{"compound": "Tl2AgCu2Br6", "space_group": "C2/m", "method": "r2SCAN+rVV10", "nearest neighbours (Cu–Br) [Å]": 2.32, "nearest neighbours (Ag–Br) [Å]": 2.66, "nearest neighbours (Tl–Br) [Å]": 3.29}
{"compound": "Sc2PtSe", "space_group": "Cmcm", "method": "r²SCAN", "plasma frequency [eV]": 3.49, "rms Fermi velocity [×10⁵ m/s]": 3.70, "resistivity times mean free path [×10⁻¹⁶ Ω m²]": 17.2, "lowest plasma frequency [eV]": 1.51, "highest plasma frequency [eV]": 4.28, "resistivity times mean free path along best axis [×10⁻¹⁶ Ω m²]": 12.3}
{"compound": "MgMnIr4Ga2", "space_group": "P4/mmm", "method": "r²SCAN", "shear modulus [GPa]": 112, "Young's modulus [GPa]": 287, "Poisson ratio": 0.29, "density [g/cm³]": 14.7, "hydrostatic bulk modulus [GPa]": 223, "universal anisotropy index": 0.29}
{"compound": "SrNiCuIn", "space_group": "R3m, #160", "method": "r²SCAN", "field gradient Vzz (In) [×10²¹ V/m²]": 21.7, "field gradient's asymmetry (In)": 0.00, "quadrupole coupling size (In) [MHz]": 404, "highest NQR line (In) [MHz]": 67.4}